4H-carborundum, (P_C–F_C) defect complex, 4H polytype, charge +1, spin 1/2, on the quasi-cubic site of C and the quasi-cubic site of C, about C1 symmetry, nucleus: Si with 3 C at 1.86 to 1.88 Å, with the most spin by PBEsol on HSE06 geometries -> integrated spin magnetization in the atom's Voronoi volume 0.335 electrons
monoclinic hafnium dioxide, (W_Hf–Al_Hf) defect complex, charge 0, spin 1/2, about C1 symmetry, nucleus: O with 1 W at 1.93 Å and 2 Hf at 2.16 Å, 1.93 Å from the atom with the most spin by r²SCAN on HSE06 geometries -> integrated spin magnetization in the atom's Voronoi volume 0.034 electrons